First-principles data

formula & system & theory & remark & ΔBE(Ni 2p3/2) vs. the substrate peak [eV] & initial-state part of BE(Ni 2p3/2) − BE(substrate Ni 2p3/2) [eV] & final-state contribution to the Ni 2p3/2 core-level shift relative to the substrate peak [eV] \\
\hline
bare NiSi(010), in the setting Pnma, whose b is the shortest axis & surface Ni atom (bonded to 4 Si, and to 2 C of the adsorbate; 0.2 Å above the adsorbate-free surface's top heavy atom) beside intact adsorbed acetylacetone (enol), coverage 0.89 per nm² & r2SCAN ΔSCF on r2SCAN+rVV10 geometries & its lab check passed, but had no case like this; the thin slab distorts; the surface is metastable, as it has a lower form & -0.71 & -0.74 & 0.03 \\